HSE06 run on α-Al2O3 [R-3c], Re on Al's site, with the pure elements as reservoirs (remark: a hybrid suits this metal reservoir poorly; not checked against measurements) finished: formation energy with the Fermi level at midgap = 7.01 eV, ground-state defect charge for EF − EV = Eg/2 = 1 e, charge-state +4 formation energy (EF at the VB maximum) = -0.68 eV, charge-state +3 formation energy (EF at the VB maximum) = -0.16 eV, charge-state +2 formation energy (EF at the VB maximum) = 1.00 eV, charge-state +1 formation energy (EF at the VB maximum) = 2.96 eV
r²SCAN+rVV10 run on Ru(0001), with a full layer of H in fcc hollows, O atom (in C4H10AlO; bonded to C and Al, and to Ru of the surface) of reacted AlMe2(OiPr) (split into C4H10AlO (on Ru) and CH4 (with H from the slab, with no bond to the surface)), coverage 0.99 per nm² (remark: other products may be lower) finished: bond length d(O-C) = 1.43 Å, bond length d(O-Al) = 1.74 Å, adsorbate–substrate bond distance d(O–Ru) = 2.31 Å, height relative to the topmost heavy atom of the surface before adsorption = 2.3 Å
PBEsol ΔSCF on r²SCAN geometries run on amorphous HfO2 sandwiched between TiN(001) electrodes with 5.2 additional O atoms/nm², O atom (bonded to 1 Al at 1.90 Å, 1 Ti at 1.92 Å and 1 Hf at 2.09 Å; bonded to the added Al; 1.5 Å into the amorphous HfO2 from the electrode's outer plane) at Al on N's site (0.7 Å outside the electrode's outer plane) in a stack (remark: atoms' shifts narrowly missed their lab check; one small model of the interface; the stack has a lower, rebuilt form; includes a wider rearrangement of the stack; atoms move off their sites; the oxide's binding energies are probably too high) finished: Fermi-level-referenced O 1s binding energy (calibrated with one measured line) = 530.32 eV
PBEsol (partly with r²SCAN force constants) + T-matrix and Boltzmann transport run on C [Fd-3m], Sc on C's site, charge +1, no free-carrier scattering, 1e20 defects/cm³ (remark: the same calculation in r2SCAN missed its lab check on dopants that give free carriers; rough, as its electronic state depends on the k-points; rough, as it relaxed to another structure than r2SCAN's; that move may be an artifact of one k-point; rough, as its distortion may be an artifact of one k-point) finished: average mass-only phonon-defect scattering rate at 4 THz = 0.40 ns⁻¹, average mass-only phonon-defect scattering rate at 6 THz = 2.8 ns⁻¹, average mass-only phonon-defect scattering rate at 8 THz = 14 ns⁻¹, average mass-only phonon-defect scattering rate at 12 THz = 260 ns⁻¹, average mass-only phonon-defect scattering rate at 16 THz = 99 ns⁻¹, average mass-only phonon-defect scattering rate at 24 THz = 73 ns⁻¹
scalar-relativistic r²SCAN run on isolated system of one neutral arsenic atom and one neutral xenon atom, lowest state identified, spin-unrestricted SCF finished: net number of unpaired electrons at 0.3 Å = 3, net number of unpaired electrons at 0.35 Å = 1, net number of unpaired electrons at 0.4 Å = 3, net number of unpaired electrons at 0.45 Å = 3, net number of unpaired electrons at 0.6 Å = 5, net number of unpaired electrons at 0.7 Å = 3
PBE0-D3(BJ)//ωB97X-D3(BJ) run on gaseous WO2Me2, name: dimethyldioxotungsten (remark: not checked against measurements) finished: vertical ionization energy = 10.71 eV, adiabatic ionization energy (AIE) = 10.37 eV, VEA = 0.69 eV, adiabatic electron affinity EA_ad = 1.13 eV, vertical electron detachment energy of the anion = 1.85 eV
RPBE on r²SCAN geometries run on bare Au(111), recoil ejection of Au from the surface, kick along the outward normal to the Au atom, which has 9 Au-Au bonds to the surface and is outermost, 0.87 nm² cell at 0 K (remark: the same calculation in r2SCAN missed its lab check on differences between elements' cohesive energies) finished: rigid dissociation energy for loss of neutral Au (no atoms relaxed) = 2.88 eV
HSE06 run on free-standing 1T-HfSe2 monolayer with Hf at the Se site (remark: such values missed their lab check) finished: (2+/+) level relative to the valence band maximum = 0.66 eV, (2+/+) level's depth below the conduction band minimum = 0.71 eV, defect level ε(+2/+1) with respect to the vacuum level = -5.48 eV, (−/2−) level relative to the valence band maximum = 1.75 eV, (−/2−) level's depth below the conduction band minimum = -0.38 eV, defect level ε(-1/-2) with respect to the vacuum level = -4.39 eV
r²SCAN+rVV10 run on polar orthorhombic (Pca21) ZrO2 with La on 6.25% of the cation sites, Ti on 3.12% of the cation sites and compensating vacancies on 1.56% of the O sites, stress-free, one quasi-random Zr29La2TiO63 cell, single domain, axis 1 the long one and 3 along the polarization as counted from fluorite (remark: not checked against measurements) finished: piezoelectric strain coefficient d33 = -3.2 pm/V, piezoelectric strain coefficient d31 = -3.7 pm/V, piezoelectric strain coefficient d32 = -3.6 pm/V, piezoelectric strain coefficient d15 = -4.6 pm/V, piezoelectric strain coefficient d24 = 8.9 pm/V, thin-film piezoelectric coefficient d33,f along c, substrate-clamped = -5.43 pm/V
harmonic transition-state theory on rev-vdW-DF2 run on (CH3)2NNH2* dissociation into N(CH3)2* and NH2* on F-precovered Ir(111) (11.6 F/nm²), in-plane cell area 1.03 nm² (remark: this method missed its lab check on clean surfaces' barriers; may be too fast, as any rise to the separated fragments isn't counted) finished: log10 of the forward rate coefficient in s⁻¹ at 200 °C = 6.2, log10 of the forward rate coefficient in s⁻¹ at 300 °C = 7.5, log10 of the forward rate coefficient in s⁻¹ at 400 °C = 8.5
r²SCAN+rVV10 on rescaled r²SCAN geometries run on Pt-Al compound PtAl2 [Fm-3m], diffusion of interstitial nitrogen (remark: not checked against measurements; a lower, broken-up form of the interstitial isn't counted) finished: migration barrier for 3D diffusion without ZPE correction = 0.54 eV, 3D diffusion barrier with r2SCAN zero-point correction = 0.52 eV
HSE06 run on interstitial H at the interface between SiO2 and Si0.75Ge0.25(001) strained to the Si lattice, 8.3 Å into the Si0.75Ge0.25 from interface 1, bonded to 1 Ge + 1 Si at charge +1, bonded to 1 Si at charge -1, Fermi level at the VBM of Si0.75Ge0.25, against H2 molecules (remark: one site in one model; not checked against measurements) finished: E_f (q = +1) = 1.10 eV, E_f (q = 0) = 1.77 eV, E_f (q = -1) = 2.02 eV
optB88-vdW//r²SCAN+rVV10 run on bare Co(0001) surface, reaction Mo(C6H6)2 → C12H11Mo* + H* (by C-H scission), A = 0.84 nm² per cell (remark: not checked against measurements; a structure isn't fully relaxed) finished: annealed-surface reaction energy, separated reactants to adsorbed products = -1.62 eV
r²SCAN+rVV10 run on α-cristobalite SiO2(101) with 4.9 single silanols per nm², band of the bend of OH bonded to Si (mixed with the Si-O stretch of OH bonded to Si; motion of the slab's own bonds; 2 modes per cell) at the reacting site after the step O-Hf(C5H5)(NMe2)2* → O-HfH(C5H5)(NMe2)* + MeN=CH2 (earlier: HfCp(NMe2)3 binds at O-H and loses NMe2 as HNMe2), 1.6 nm² cell (remark: such values missed their lab check in r2SCAN+rVV10; the product may have lower forms) finished: mean harmonic wavenumber weighted by IR intensity = 996 cm-1, harmonic frequency ω of the deuterated analog (D for H) = 859 cm-1
r²SCAN+rVV10 run on perovskite SrTiO3:Zn,Nb (1 Zn_Ti + 2 Nb_Ti per 8 f.u.), energetically preferred among sampled configurations, mechanically free, P1 structure (remark: not checked against measurements; functionals give different space groups) finished: average Ti bond length = 1.951 Å, shortest Ti–ligand distance = 1.847 Å, ECoN(Ti) = 5.8, maximum displacement of titanium atoms from their ideal sites = 0.11 Å, maximum displacement of oxygen atoms from their ideal sites = 0.35 Å
a collision-limit estimate on PBE0-D3(BJ) run on gas-phase reaction [LuI3]2 → 2 LuI3 (remark: not checked against measurements) finished: upper limit of log10 k∞ (k∞ in s⁻¹) at 200 °C = -3.5, upper limit of log10 k∞ (k∞ in s⁻¹) at 300 °C = 0.5, upper limit of log10 k∞ (k∞ in s⁻¹) at 400 °C = 3.3